{"formula": "Sc₄CoAl₃", "sg": "P4/mmm", "xc": "r2SCAN", "remark": "metallic, and in good metals electrons carry most of the heat", "ratio of bulk modulus to shear modulus": 1.72, "longitudinal speed of sound [km s⁻¹]": 6.47, "transverse wave speed cT [km s⁻¹]": 3.71, "average speed of sound [km s⁻¹]": 4.12, "θ_Debye [K]": 464, "minimum lattice contribution to the thermal conductivity [W/(m·K)]": 1.1}
{"formula": "ScTi4S8", "sg": "R-3m", "xc": "r2SCAN", "remark": "metallic, and in good metals electrons carry most of the heat", "ratio of bulk modulus to shear modulus": 1.41, "longitudinal speed of sound [km s⁻¹]": 6.38, "transverse wave speed cT [km s⁻¹]": 3.85, "average speed of sound [km s⁻¹]": 4.26, "θ_Debye [K]": 476, "minimum lattice contribution to the thermal conductivity [W/(m·K)]": 1.1}
{"formula": "NaPmPt₄", "sg": "F4̄3m", "xc": "r2SCAN", "remark": "metallic, and in good metals electrons carry most of the heat", "ratio of bulk modulus to shear modulus": 2.27, "longitudinal speed of sound [km s⁻¹]": 4.19, "transverse wave speed cT [km s⁻¹]": 2.21, "average speed of sound [km s⁻¹]": 2.47, "θ_Debye [K]": 278, "minimum lattice contribution to the thermal conductivity [W/(m·K)]": 0.69}
{"formula": "C4H4O5N", "sg": "P-1", "xc": "r²SCAN+rVV10", "ratio of bulk modulus to shear modulus": 2.14, "longitudinal speed of sound [km s⁻¹]": 4.40, "transverse wave speed cT [km s⁻¹]": 2.36, "average speed of sound [km s⁻¹]": 2.64, "θ_Debye [K]": 376, "minimum lattice contribution to the thermal conductivity [W/(m·K)]": 1.2}
{"formula": "cubic double perovskite Rb₂NaBiF₆", "xc": "r2SCAN", "ratio of bulk modulus to shear modulus": 2.02, "longitudinal speed of sound [km s⁻¹]": 3.70, "transverse wave speed cT [km s⁻¹]": 2.02, "average speed of sound [km s⁻¹]": 2.25, "θ_Debye [K]": 255, "minimum lattice contribution to the thermal conductivity [W/(m·K)]": 0.62}
{"formula": "Li₃AlN₂", "sg": "Ia3̄", "xc": "r2SCAN", "ratio of bulk modulus to shear modulus": 1.02, "longitudinal speed of sound [km s⁻¹]": 10.4, "transverse wave speed cT [km s⁻¹]": 6.76, "average speed of sound [km s⁻¹]": 7.41, "θ_Debye [K]": 1071, "minimum lattice contribution to the thermal conductivity [W/(m·K)]": 3.1}
{"formula": "Pr₃ReO₈", "sg": "P2₁/c", "xc": "r2SCAN", "ratio of bulk modulus to shear modulus": 2.43, "longitudinal speed of sound [km s⁻¹]": 5.39, "transverse wave speed cT [km s⁻¹]": 2.77, "average speed of sound [km s⁻¹]": 3.11, "θ_Debye [K]": 387, "minimum lattice contribution to the thermal conductivity [W/(m·K)]": 1.1}
{"formula": "W₂Ga₂Al₇", "sg": "C2/m", "xc": "r2SCAN", "remark": "metallic, and in good metals electrons carry most of the heat", "ratio of bulk modulus to shear modulus": 2.20, "longitudinal speed of sound [km s⁻¹]": 5.46, "transverse wave speed cT [km s⁻¹]": 2.91, "average speed of sound [km s⁻¹]": 3.25, "θ_Debye [K]": 384, "minimum lattice contribution to the thermal conductivity [W/(m·K)]": 0.99}
{"formula": "MgPd₂PtB", "sg": "P4/mmm", "xc": "r2SCAN", "remark": "metallic, and in good metals electrons carry most of the heat", "ratio of bulk modulus to shear modulus": 6.01, "longitudinal speed of sound [km s⁻¹]": 4.45, "transverse wave speed cT [km s⁻¹]": 1.64, "average speed of sound [km s⁻¹]": 1.86, "θ_Debye [K]": 228, "minimum lattice contribution to the thermal conductivity [W/(m·K)]": 0.73}
{"formula": "Sr₂MgAl₃", "sg": "R3̄m", "xc": "r2SCAN", "remark": "metallic, and in good metals electrons carry most of the heat", "ratio of bulk modulus to shear modulus": 1.27, "longitudinal speed of sound [km s⁻¹]": 5.40, "transverse wave speed cT [km s⁻¹]": 3.35, "average speed of sound [km s⁻¹]": 3.69, "θ_Debye [K]": 376, "minimum lattice contribution to the thermal conductivity [W/(m·K)]": 0.79}
{"formula": "Ti₂CoNiPt₂Al₂", "sg": "P4̄m2", "xc": "r2SCAN", "remark": "metallic, and in good metals electrons carry most of the heat", "ratio of bulk modulus to shear modulus": 3.14, "longitudinal speed of sound [km s⁻¹]": 5.27, "transverse wave speed cT [km s⁻¹]": 2.49, "average speed of sound [km s⁻¹]": 2.81, "θ_Debye [K]": 347, "minimum lattice contribution to the thermal conductivity [W/(m·K)]": 0.99}
{"formula": "zinc-blende MgSe", "sg": "F4̄3m", "xc": "r²SCAN+rVV10", "ratio of bulk modulus to shear modulus": 2.95, "longitudinal speed of sound [km s⁻¹]": 4.73, "transverse wave speed cT [km s⁻¹]": 2.28, "average speed of sound [km s⁻¹]": 2.57, "θ_Debye [K]": 258, "minimum lattice contribution to the thermal conductivity [W/(m·K)]": 0.59}
{"formula": "orthorhombic perovskite KCaF₃", "xc": "r2SCAN", "ratio of bulk modulus to shear modulus": 2.19, "longitudinal speed of sound [km s⁻¹]": 5.58, "transverse wave speed cT [km s⁻¹]": 2.97, "average speed of sound [km s⁻¹]": 3.32, "θ_Debye [K]": 388, "minimum lattice contribution to the thermal conductivity [W/(m·K)]": 0.99}
{"formula": "Np₂PON", "sg": "P3m1", "xc": "r2SCAN", "ratio of bulk modulus to shear modulus": 1.68, "longitudinal speed of sound [km s⁻¹]": 4.85, "transverse wave speed cT [km s⁻¹]": 2.79, "average speed of sound [km s⁻¹]": 3.10, "θ_Debye [K]": 360, "minimum lattice contribution to the thermal conductivity [W/(m·K)]": 0.88}
{"formula": "Sc₃IrIn₃Si₂", "sg": "P6̄2m", "xc": "r2SCAN", "remark": "metallic, and in good metals electrons carry most of the heat", "ratio of bulk modulus to shear modulus": 1.69, "longitudinal speed of sound [km s⁻¹]": 5.20, "transverse wave speed cT [km s⁻¹]": 2.99, "average speed of sound [km s⁻¹]": 3.32, "θ_Debye [K]": 367, "minimum lattice contribution to the thermal conductivity [W/(m·K)]": 0.86}
{"formula": "MnRh₄Ge₂", "sg": "R3̄m", "xc": "r2SCAN", "remark": "metallic, and in good metals electrons carry most of the heat", "ratio of bulk modulus to shear modulus": 2.46, "longitudinal speed of sound [km s⁻¹]": 5.54, "transverse wave speed cT [km s⁻¹]": 2.85, "average speed of sound [km s⁻¹]": 3.19, "θ_Debye [K]": 389, "minimum lattice contribution to the thermal conductivity [W/(m·K)]": 1.1}